Calculated properties

F2/θ-TaN(0001) with a full monolayer of NH on the next-layer N positions, coverage 1.12 per nm², reacted: split into 2 × F (on Ta), 1 F-F bond opened | RPBE (remark: an idealized termination) | shortest bond from adsorbate F to surface Ta: 1.95 Å
F adatom on a bare TaC(100) slab, adsorbate density 0.78 nm^-2 | r²SCAN+rVV10 | shortest bond from adsorbate F to surface Ta: 1.90 Å
HF adsorbed on bare Ta(110), coverage 0.81 per nm², intact | rev-vdW-DF2 (remark: at best metastable, as a reacted form is lower in r2SCAN+rVV10) | shortest bond from adsorbate F to surface Ta: 2.40 Å